Calculated properties

unsupported 5-cation-layer (111) slab cleaved from ferroelectric o-Hf0.5Zr0.5O2 (Pca21), polar axis c, Hf and Zr in alternate planes, at -3% biaxial strain, bare, faces named by its polarization as cut
functional: LDA on r2SCAN+rVV10 geometries
remark: not checked against measurements
energy of the corresponding bulk at the same strain with respect to unstrained monoclinic (P21/c) bulk: 77.6 meV per cation

free-standing HfO2 slab (parent phase: tetragonal P42/nmc, orientation: (100), cation layers: 8), indexed on a 3.6 × 3.6 × 5.2 Å cell, at +1.5% biaxial strain, bare
functional: r2SCAN on r2SCAN+rVV10 geometries
remark: not checked against measurements
energy of the corresponding bulk at the same strain with respect to unstrained monoclinic (P21/c) bulk: 154.8 meV per cation

free-standing ZrO2 slab (parent phase: tetragonal P42/nmc, orientation: (110), cation layers: 6), indexed on a 3.6 × 3.6 × 5.2 Å cell, at +3% biaxial strain, bare, held to its symmetry
functional: r2SCAN on r2SCAN+rVV10 geometries
remark: not checked against measurements
energy of the corresponding bulk at the same strain with respect to unstrained monoclinic (P21/c) bulk: 135.5 meV per cation